Relaxed structures from a DFT study of a Si vacancy near the interface of pseudomorphic Si0.5Ge0.5 on Si(001)

They can include metastable forms and reference structures, such as a clean host or a free molecule. Learned potentials proposed many of the starting structures, and made any amorphous part.

A periodic cell (Ge60Si179, charge -1, net moment 1 μB), relaxed in r2SCAN:
239
Lattice="12.174 0 0 0 12.174 0 0 0 33.1968" pbc="T T T"
Ge 10.31 5.486 0.64
Ge 7.887 0.595 0.677
Si 11.571 1.829 0.658
Si 3.024 3.032 0.715
Si 6.647 4.273 0.654
Ge 1.811 6.681 0.704
Si 5.443 7.974 0.679
Ge 9.094 9.167 0.686
Ge 0.608 10.318 0.689
Si 4.249 11.576 0.714
Ge 6.055 6.116 2.043
Ge 0.011 0.032 2.099
Si 3.638 1.216 2.099
Ge 7.232 2.459 2.092
Ge 10.972 3.642 2.078
Si 2.396 4.826 2.101
Ge 9.766 7.324 2.118
Si 1.211 8.506 2.117
Si 4.877 9.77 2.091
Si 8.463 10.965 2.117
Si 1.85 0.62 3.506
Si 5.432 1.797 3.509
Ge 9.111 3.046 3.509
Si 0.606 4.265 3.507
Ge 4.213 5.48 3.493
Ge 7.883 6.732 3.519
Si 11.619 7.884 3.511
Ge 3.043 9.153 3.505
Si 6.669 10.366 3.507
Ge 10.305 11.562 3.498
Si 6.071 0.004 4.896
Ge 1.212 2.435 4.934
Ge 4.853 3.624 4.938
Si 0.013 6.07 4.884
Si 3.637 7.31 4.899
Si 7.276 8.565 4.894
Ge 10.982 9.707 4.901
Si 2.457 11.01 4.901
Ge 9.715 1.217 4.983
Ge 8.487 4.875 4.958
Si 7.843 0.619 6.326
Ge 10.386 5.477 6.346
Ge 1.836 6.661 6.311
Ge 5.466 7.905 6.29
Ge 9.114 9.091 6.321
Ge 0.638 10.42 6.332
Si 4.259 11.6 6.277
Si 11.568 1.817 6.371
Si 3.028 3.059 6.361
Si 6.679 4.221 6.352
Ge 3.655 1.219 7.745
Si 7.261 2.416 7.719
Si 10.99 3.627 7.728
Si 2.461 4.851 7.75
Ge 1.202 8.525 7.739
Ge 4.851 9.78 7.702
Ge 8.548 10.99 7.724
Si 0.006 0.041 7.785
Ge 6.081 6.053 7.755
Si 9.718 7.28 7.758
Ge 9.13 3.014 9.084
Si 7.923 6.691 9.128
Si 10.382 11.548 9.144
Si 1.821 0.619 9.165
Si 5.485 1.863 9.151
Ge 0.631 4.235 9.164
Si 4.247 5.44 9.157
Ge 11.528 7.9 9.184
Ge 3.037 9.15 9.183
Ge 6.701 10.368 9.155
Si 4.842 3.639 10.547
Ge 8.521 4.868 10.527
Si 2.412 10.998 10.544
Ge 6.115 0.062 10.585
Ge 9.745 1.181 10.559
Si 1.275 2.413 10.584
Si 0.041 6.074 10.57
Ge 3.668 7.261 10.589
Ge 7.319 8.496 10.571
Si 10.923 9.752 10.558
Ge 0.596 10.36 11.944
Si 7.946 0.616 12.021
Ge 11.613 1.801 11.982
Si 3.066 3.039 11.977
Ge 6.677 4.216 11.97
Ge 10.38 5.485 11.957
Si 1.831 6.63 11.977
Si 5.501 7.879 11.979
Si 9.134 9.179 11.965
Ge 4.227 11.598 11.965
Si 3.67 1.249 13.378
Si 7.349 2.419 13.398
Ge 10.973 3.649 13.426
Si 2.447 4.84 13.38
Ge 6.073 6.075 13.428
Ge 9.707 7.338 13.374
Ge 1.233 8.479 13.35
Ge 4.903 9.721 13.356
Si 8.575 10.975 13.369
Si 0.002 12.147 13.399
Ge 1.846 0.605 14.763
Ge 5.511 1.814 14.809
Si 9.118 3.057 14.804
Si 0.652 4.262 14.783
Si 4.229 5.441 14.812
Si 7.927 6.663 14.806
Ge 11.559 7.939 14.815
Ge 3.079 9.068 14.807
Ge 6.755 10.368 14.789
Si 10.375 11.548 14.772
Ge 9.75 1.206 16.181
Ge 1.237 2.452 16.218
Si 4.883 3.659 16.2
Si 8.538 4.869 16.19
Ge 0.031 6.064 16.213
Si 3.673 7.242 16.216
Ge 7.342 8.489 16.22
Si 10.969 9.776 16.206
Ge 2.465 10.939 16.222
Si 6.126 12.156 16.238
Si 7.947 0.568 17.619
Si 11.574 1.81 17.609
Si 3.095 3.042 17.599
Si 6.711 4.269 17.556
Si 10.348 5.458 17.591
Si 1.865 6.691 17.609
Si 5.476 7.884 17.588
Si 9.19 9.128 17.602
Si 0.607 10.335 17.597
Si 4.313 11.551 17.601
Si 7.328 2.435 18.916
Si 3.682 1.201 18.954
Si 10.967 3.641 18.952
Si 2.461 4.859 18.962
Si 6.095 6.075 18.956
Si 9.788 7.303 18.966
Si 1.239 8.516 18.964
Si 4.892 9.714 18.957
Si 8.606 10.922 19.008
Si 0.021 12.154 18.969
Si 1.848 0.583 20.319
Si 5.51 1.842 20.287
Si 9.144 3.021 20.301
Si 0.623 4.252 20.31
Si 4.26 5.498 20.337
Si 7.936 6.69 20.295
Si 3.064 9.123 20.333
Si 6.734 10.328 20.304
Si 11.616 7.888 20.36
Si 10.46 11.488 20.421
Si 6.144 0.019 21.627
Si 9.776 1.195 21.666
Si 1.234 2.419 21.651
Si 4.877 3.654 21.657
Si 8.533 4.854 21.653
Si 0.053 6.063 21.707
Si 3.585 7.297 21.731
Si 7.342 8.511 21.67
Si 2.471 10.944 21.708
Si 11.165 9.66 21.867
Si 7.943 0.605 23.013
Si 11.594 1.803 23.018
Si 3.045 3.048 23.005
Si 6.699 4.268 23.011
Si 10.354 5.462 23.008
Si 5.473 7.926 23
Si 9.183 9.1 23.039
Si 4.324 11.608 22.974
Si 1.732 6.813 23.175
Si 0.93 10.208 23.363
Si 2.399 4.883 24.327
Si 4.826 9.766 24.326
Si 3.652 1.227 24.357
Si 7.307 2.436 24.36
Si 10.962 3.634 24.369
Si 6.066 6.097 24.361
Si 9.763 7.274 24.4
Si 8.524 10.941 24.364
Si 0.038 12.152 24.39
Si 2.725 9.297 25.339
Si 11.704 7.898 25.562
Si 1.817 0.68 25.743
Si 5.466 1.854 25.712
Si 9.127 3.037 25.723
Si 0.598 4.282 25.723
Si 4.205 5.513 25.686
Si 7.898 6.69 25.714
Si 6.661 10.354 25.701
Si 10.356 11.548 25.725
Si 3.459 7.434 26.847
Si 12.122 6.122 27.036
Si 10.974 9.666 26.996
Si 2.392 10.968 27
Si 6.066 0.013 27.06
Si 9.73 1.206 27.076
Si 1.199 2.484 27.093
Si 4.838 3.691 27.06
Si 8.497 4.866 27.076
Si 7.266 8.526 27.053
Si 5.344 7.952 28.294
Si 7.889 0.614 28.426
Si 11.549 1.836 28.436
Si 3.03 3.074 28.435
Si 6.662 4.27 28.425
Si 10.325 5.484 28.42
Si 1.786 6.733 28.369
Si 9.12 9.132 28.389
Si 0.58 10.356 28.384
Si 4.222 11.564 28.385
Si 6.001 6.13 29.713
Si 4.83 9.74 29.74
Si 3.622 1.219 29.763
Si 7.271 2.438 29.788
Si 10.933 3.663 29.788
Si 2.418 4.919 29.761
Si 9.7 7.313 29.769
Si 1.192 8.545 29.759
Si 8.504 10.954 29.77
Si 12.164 12.172 29.773
Si 1.813 0.61 31.146
Si 5.438 1.826 31.143
Si 9.103 3.047 31.142
Si 0.602 4.277 31.127
Si 4.233 5.502 31.142
Si 7.84 6.721 31.098
Si 11.536 7.93 31.117
Si 3.02 9.142 31.128
Si 6.658 10.346 31.112
Si 10.332 11.578 31.128
Si 9.744 1.227 32.501
Si 1.218 2.449 32.504
Si 4.821 3.658 32.508
Si 8.441 4.878 32.464
Si 12.156 6.106 32.466
Si 3.646 7.334 32.505
Si 7.251 8.531 32.488
Si 10.935 9.753 32.481
Si 2.454 10.965 32.51
Si 6.035 12.162 32.489

A periodic cell (Ge60Si179), relaxed in r2SCAN:
239
Lattice="12.174 0 0 0 12.174 0 0 0 33.1968" pbc="T T T"
Ge 10.329 5.48 0.647
Ge 7.91 0.592 0.677
Si 11.588 1.82 0.658
Si 3.041 3.022 0.713
Si 6.668 4.271 0.656
Ge 1.829 6.673 0.707
Si 5.463 7.968 0.678
Ge 9.114 9.16 0.692
Ge 0.627 10.311 0.691
Si 4.277 11.566 0.705
Ge 6.071 6.111 2.045
Ge 0.025 0.025 2.1
Si 3.658 1.206 2.094
Ge 7.248 2.454 2.092
Ge 10.986 3.632 2.08
Si 2.41 4.816 2.101
Ge 9.78 7.318 2.124
Si 1.226 8.499 2.12
Si 4.893 9.764 2.09
Si 8.48 10.961 2.118
Si 1.866 0.615 3.502
Si 5.444 1.794 3.507
Ge 9.123 3.042 3.511
Si 0.618 4.26 3.508
Ge 4.225 5.477 3.493
Ge 7.895 6.729 3.523
Si 11.632 7.881 3.514
Ge 3.056 9.151 3.505
Si 6.682 10.365 3.507
Ge 10.318 11.558 3.5
Si 6.079 0.002 4.896
Ge 1.221 2.43 4.932
Ge 4.86 3.621 4.937
Si 0.02 6.065 4.885
Si 3.645 7.306 4.899
Si 7.283 8.564 4.895
Ge 10.99 9.703 4.904
Si 2.465 11.007 4.901
Ge 9.722 1.214 4.985
Ge 8.494 4.872 4.96
Si 7.848 0.619 6.326
Ge 10.391 5.478 6.347
Ge 1.841 6.662 6.311
Ge 5.471 7.905 6.29
Ge 9.119 9.092 6.322
Ge 0.643 10.421 6.333
Si 4.264 11.601 6.277
Si 11.575 1.817 6.37
Si 3.033 3.058 6.36
Si 6.683 4.221 6.352
Ge 3.654 1.22 7.746
Si 7.261 2.417 7.72
Si 10.99 3.626 7.728
Si 2.461 4.851 7.749
Ge 1.202 8.525 7.738
Ge 4.851 9.781 7.702
Ge 8.548 10.991 7.725
Si 0.006 0.041 7.785
Ge 6.081 6.053 7.754
Si 9.718 7.28 7.759
Ge 9.128 3.017 9.084
Si 7.92 6.694 9.128
Si 10.379 11.552 9.145
Si 1.817 0.624 9.166
Si 5.482 1.867 9.151
Ge 0.628 4.239 9.163
Si 4.245 5.444 9.155
Ge 11.526 7.905 9.184
Ge 3.034 9.155 9.183
Ge 6.698 10.372 9.154
Si 4.834 3.642 10.546
Ge 8.514 4.871 10.526
Si 2.405 11.002 10.544
Ge 6.108 0.066 10.584
Ge 9.737 1.185 10.56
Si 1.265 2.418 10.585
Si 0.033 6.078 10.569
Ge 3.66 7.265 10.586
Ge 7.313 8.5 10.57
Si 10.916 9.757 10.559
Ge 0.587 10.37 11.944
Si 7.935 0.623 12.022
Ge 11.6 1.811 11.985
Si 3.055 3.047 11.975
Ge 6.667 4.221 11.969
Ge 10.37 5.493 11.957
Si 1.821 6.638 11.974
Si 5.491 7.885 11.975
Si 9.125 9.187 11.966
Ge 4.217 11.606 11.963
Ge 1.218 8.487 13.347
Si 3.655 1.258 13.377
Si 7.333 2.425 13.399
Ge 10.951 3.659 13.431
Si 2.432 4.849 13.378
Ge 6.058 6.081 13.424
Ge 9.691 7.344 13.374
Ge 4.888 9.727 13.35
Si 8.561 10.982 13.371
Si 12.162 12.157 13.4
Ge 1.831 0.618 14.764
Ge 5.491 1.824 14.81
Si 9.092 3.072 14.811
Si 0.634 4.275 14.78
Si 4.213 5.453 14.808
Si 7.907 6.672 14.806
Ge 11.543 7.95 14.812
Ge 3.063 9.078 14.802
Ge 6.735 10.375 14.785
Si 10.36 11.56 14.773
Ge 9.729 1.22 16.182
Ge 1.22 2.468 16.217
Si 4.862 3.674 16.199
Si 8.501 4.883 16.203
Ge 0.009 6.075 16.21
Si 3.651 7.253 16.212
Ge 7.316 8.496 16.218
Si 10.949 9.786 16.204
Ge 2.446 10.948 16.218
Si 6.101 12.161 16.233
Si 7.917 0.581 17.608
Si 11.556 1.829 17.605
Si 3.076 3.063 17.601
Si 6.667 4.292 17.578
Si 10.322 5.471 17.587
Si 1.843 6.705 17.604
Si 5.448 7.896 17.59
Si 9.164 9.141 17.594
Si 0.586 10.348 17.592
Si 4.289 11.559 17.603
Si 3.666 1.219 18.946
Si 7.297 2.443 18.91
Si 10.941 3.657 18.952
Si 2.437 4.882 18.967
Si 6.034 6.103 18.99
Si 9.752 7.312 18.956
Si 1.213 8.527 18.96
Si 4.865 9.721 18.964
Si 8.572 10.936 18.993
Si 0.002 12.17 18.96
Si 1.831 0.612 20.303
Si 5.486 1.855 20.288
Si 9.117 3.021 20.287
Si 0.605 4.264 20.307
Si 7.903 6.7 20.295
Si 11.58 7.904 20.343
Si 3.027 9.14 20.342
Si 6.709 10.339 20.302
Si 4.185 5.536 20.398
Si 10.426 11.512 20.392
Si 6.125 0.029 21.627
Si 1.215 2.436 21.648
Si 8.484 4.843 21.63
Si 9.756 1.204 21.658
Si 4.848 3.668 21.663
Si 12.15 6.067 21.695
Si 7.307 8.519 21.667
Si 2.46 10.982 21.689
Si 3.489 7.361 21.826
Si 11.119 9.685 21.824
Si 7.933 0.606 23.01
Si 11.58 1.812 23.004
Si 3.024 3.061 23.006
Si 6.675 4.264 23.012
Si 10.299 5.425 22.983
Si 5.448 7.938 23.022
Si 9.164 9.105 23.024
Si 4.31 11.621 22.979
Si 1.563 6.785 23.28
Si 0.876 10.261 23.276
Si 9.753 7.252 24.349
Si 4.854 9.792 24.343
Si 3.652 1.244 24.363
Si 7.305 2.434 24.359
Si 10.955 3.628 24.367
Si 2.387 4.874 24.378
Si 6.071 6.099 24.36
Si 8.535 10.944 24.358
Si 0.043 12.171 24.375
Si 11.774 7.749 25.45
Si 2.826 9.296 25.433
Si 1.831 0.658 25.74
Si 5.475 1.85 25.717
Si 9.133 3.017 25.721
Si 0.599 4.219 25.744
Si 4.224 5.51 25.703
Si 7.913 6.678 25.715
Si 6.692 10.361 25.712
Si 10.381 11.532 25.703
Si 3.515 7.42 26.889
Si 11.084 9.626 26.9
Si 12.168 6.069 27.044
Si 7.301 8.52 27.047
Si 2.436 10.978 27.029
Si 6.091 0.015 27.066
Si 9.754 1.185 27.073
Si 1.217 2.439 27.112
Si 4.855 3.681 27.069
Si 8.514 4.85 27.073
Si 5.396 7.943 28.32
Si 9.199 9.096 28.33
Si 7.919 0.603 28.426
Si 11.563 1.812 28.443
Si 3.049 3.061 28.442
Si 6.683 4.26 28.43
Si 10.339 5.473 28.417
Si 1.819 6.72 28.381
Si 0.617 10.334 28.375
Si 4.263 11.568 28.406
Si 6.034 6.116 29.727
Si 4.862 9.733 29.75
Si 8.561 10.927 29.733
Si 3.649 1.216 29.778
Si 7.298 2.427 29.79
Si 10.959 3.651 29.785
Si 2.441 4.903 29.769
Si 9.733 7.304 29.763
Si 1.217 8.531 29.764
Si 0.008 12.148 29.77
Si 1.833 0.594 31.144
Si 5.467 1.82 31.15
Si 9.127 3.043 31.142
Si 0.622 4.266 31.131
Si 4.257 5.491 31.148
Si 7.872 6.714 31.101
Si 11.561 7.92 31.121
Si 3.047 9.133 31.132
Si 6.708 10.329 31.095
Si 10.356 11.561 31.127
Si 9.765 1.217 32.496
Si 1.235 2.435 32.503
Si 4.844 3.65 32.514
Si 8.467 4.871 32.468
Si 0.001 6.095 32.47
Si 3.666 7.323 32.508
Si 7.277 8.523 32.49
Si 10.955 9.741 32.485
Si 2.475 10.954 32.512
Si 6.072 12.148 32.479

A periodic cell (Ge60Si179), relaxed in r2SCAN:
239
Lattice="12.174 0 0 0 12.174 0 0 0 33.1968" pbc="T T T"
Si 11.61 1.84 0.645
Si 6.661 4.253 0.641
Ge 10.353 5.477 0.65
Ge 7.909 0.6 0.674
Si 3.048 3.027 0.712
Ge 1.843 6.677 0.709
Si 5.464 7.966 0.678
Ge 9.121 9.167 0.678
Ge 0.636 10.318 0.69
Si 4.265 11.575 0.718
Ge 6.069 6.101 2.033
Ge 0.036 0.038 2.091
Si 3.654 1.214 2.102
Ge 7.249 2.455 2.094
Ge 11.004 3.635 2.085
Si 2.42 4.821 2.102
Ge 9.787 7.323 2.112
Si 1.233 8.504 2.117
Si 4.894 9.765 2.089
Si 8.485 10.965 2.109
Si 1.867 0.622 3.509
Si 5.447 1.796 3.51
Ge 9.13 3.047 3.506
Si 0.631 4.264 3.513
Ge 4.233 5.478 3.496
Ge 7.899 6.726 3.507
Si 11.636 7.886 3.508
Ge 3.06 9.154 3.506
Si 6.688 10.366 3.5
Ge 10.325 11.569 3.489
Si 6.084 0.001 4.894
Ge 1.226 2.434 4.939
Ge 4.866 3.622 4.94
Si 0.026 6.072 4.882
Si 3.651 7.309 4.899
Si 7.288 8.562 4.884
Ge 10.996 9.712 4.894
Si 2.469 11.01 4.902
Ge 9.726 1.218 4.98
Ge 8.5 4.877 4.954
Si 7.853 0.621 6.323
Ge 10.396 5.482 6.343
Ge 1.846 6.665 6.31
Ge 5.478 7.908 6.287
Ge 9.124 9.095 6.312
Ge 0.646 10.424 6.331
Si 4.27 11.602 6.277
Si 11.576 1.82 6.371
Si 3.04 3.061 6.364
Si 6.691 4.225 6.35
Ge 3.661 1.22 7.746
Si 7.267 2.419 7.717
Si 10.993 3.631 7.725
Si 2.466 4.855 7.749
Ge 1.206 8.529 7.737
Ge 4.856 9.782 7.701
Ge 8.552 10.991 7.72
Si 0.009 0.043 7.784
Ge 6.088 6.057 7.753
Si 9.724 7.286 7.754
Si 5.489 1.869 9.149
Ge 9.132 3.021 9.083
Si 7.927 6.7 9.127
Si 10.382 11.551 9.144
Si 1.822 0.625 9.164
Ge 0.631 4.244 9.161
Si 4.251 5.448 9.154
Ge 11.53 7.907 9.183
Ge 3.039 9.157 9.181
Ge 6.704 10.373 9.152
Si 4.84 3.645 10.543
Ge 8.52 4.876 10.524
Si 2.407 11.003 10.543
Ge 6.114 0.067 10.581
Ge 9.741 1.187 10.557
Si 1.268 2.421 10.579
Si 0.037 6.081 10.568
Ge 3.665 7.268 10.586
Ge 7.319 8.503 10.572
Si 10.918 9.757 10.561
Ge 0.589 10.371 11.945
Si 7.94 0.623 12.019
Ge 11.606 1.811 11.98
Si 3.057 3.053 11.967
Ge 6.674 4.224 11.966
Ge 10.375 5.495 11.957
Si 1.825 6.642 11.974
Si 5.497 7.887 11.976
Si 9.129 9.187 11.973
Ge 4.221 11.608 11.959
Ge 1.22 8.49 13.349
Ge 4.893 9.73 13.35
Si 3.654 1.263 13.365
Si 7.339 2.426 13.394
Ge 10.961 3.659 13.426
Si 2.438 4.852 13.375
Ge 6.064 6.081 13.424
Ge 9.694 7.341 13.382
Si 8.566 10.987 13.375
Si 12.162 12.159 13.401
Ge 1.834 0.622 14.757
Ge 5.486 1.834 14.793
Si 9.105 3.066 14.804
Si 0.642 4.278 14.778
Si 4.218 5.454 14.807
Si 7.909 6.661 14.814
Ge 11.545 7.954 14.818
Ge 3.067 9.081 14.802
Ge 6.739 10.38 14.785
Si 10.363 11.569 14.783
Si 6.088 0.004 16.213
Ge 9.738 1.23 16.198
Ge 1.229 2.47 16.212
Si 4.864 3.673 16.198
Si 8.511 4.86 16.203
Ge 0.015 6.075 16.211
Si 3.658 7.254 16.209
Ge 7.319 8.495 16.214
Si 10.948 9.792 16.211
Ge 2.448 10.954 16.213
Si 7.892 0.6 17.591
Si 11.577 1.849 17.617
Si 3.082 3.058 17.603
Si 6.679 4.258 17.579
Si 10.328 5.464 17.585
Si 1.852 6.704 17.603
Si 5.456 7.893 17.588
Si 9.158 9.145 17.599
Si 0.59 10.36 17.592
Si 4.29 11.568 17.595
Si 9.757 7.306 18.948
Si 1.224 8.533 18.949
Si 4.864 9.729 18.949
Si 0.01 0.009 18.962
Si 3.664 1.215 18.956
Si 7.279 2.418 18.958
Si 10.968 3.679 18.978
Si 2.452 4.88 18.965
Si 6.081 6.084 18.957
Si 8.513 10.958 18.959
Si 1.842 0.611 20.326
Si 9.123 3.044 20.291
Si 4.262 5.484 20.339
Si 7.917 6.7 20.302
Si 11.584 7.916 20.319
Si 3.043 9.139 20.325
Si 6.685 10.333 20.321
Si 10.348 11.573 20.31
Si 5.464 1.778 20.359
Si 0.633 4.316 20.352
Si 8.548 4.874 21.648
Si 9.711 1.221 21.653
Si 1.219 2.451 21.665
Si 4.877 3.641 21.675
Si 3.658 7.323 21.706
Si 7.306 8.519 21.675
Si 10.959 9.741 21.666
Si 2.435 10.951 21.708
Si 0.065 6.168 21.754
Si 6.03 12.09 21.752
Si 7.896 0.582 23.023
Si 11.534 1.865 22.995
Si 3.045 3.046 23.029
Si 6.735 4.229 23
Si 10.369 5.504 23.019
Si 9.135 9.131 23.013
Si 5.498 7.888 23.059
Si 0.591 10.379 23.052
Si 1.883 6.863 23.19
Si 4.21 11.401 23.195
Si 12.119 0.051 24.348
Si 3.63 1.19 24.386
Si 7.31 2.414 24.374
Si 10.96 3.677 24.373
Si 2.464 4.904 24.386
Si 6.146 6.041 24.352
Si 9.764 7.324 24.37
Si 8.504 10.937 24.371
Si 1.31 8.79 24.638
Si 4.777 9.468 24.653
Si 1.775 0.604 25.712
Si 5.471 1.814 25.718
Si 9.136 3.044 25.725
Si 0.623 4.284 25.72
Si 4.317 5.492 25.714
Si 7.947 6.697 25.732
Si 11.575 7.967 25.744
Si 6.692 10.298 25.745
Si 10.321 11.568 25.732
Si 3.819 7.529 26.786
Si 2.279 10.752 26.794
Si 9.719 1.217 27.088
Si 1.205 2.446 27.077
Si 4.893 3.652 27.078
Si 8.552 4.872 27.085
Si 0.039 6.13 27.068
Si 7.356 8.513 27.11
Si 10.914 9.754 27.113
Si 6.056 12.14 27.063
Si 1.949 6.838 28.256
Si 4.147 11.44 28.255
Si 7.88 0.596 28.432
Si 11.556 1.838 28.434
Si 3.05 3.05 28.412
Si 6.718 4.253 28.437
Si 10.385 5.496 28.435
Si 5.497 7.907 28.391
Si 0.601 10.363 28.393
Si 9.132 9.136 28.484
Si 3.619 1.145 29.69
Si 2.482 4.957 29.689
Si 1.243 8.543 29.738
Si 4.853 9.732 29.728
Si 0.014 0.013 29.775
Si 7.3 2.42 29.798
Si 10.969 3.667 29.794
Si 6.088 6.081 29.772
Si 9.752 7.301 29.808
Si 8.507 10.97 29.811
Si 1.842 0.605 31.137
Si 5.437 1.787 31.1
Si 9.136 3.041 31.147
Si 0.66 4.304 31.089
Si 4.264 5.489 31.137
Si 7.903 6.7 31.144
Si 11.598 7.92 31.121
Si 3.054 9.137 31.126
Si 6.658 10.355 31.127
Si 10.361 11.576 31.135
Si 9.777 1.226 32.506
Si 1.26 2.463 32.478
Si 4.833 3.627 32.483
Si 8.485 4.857 32.492
Si 0.025 6.098 32.469
Si 3.672 7.324 32.499
Si 7.271 8.53 32.49
Si 10.972 9.747 32.476
Si 2.478 10.96 32.506
Si 6.048 12.166 32.496
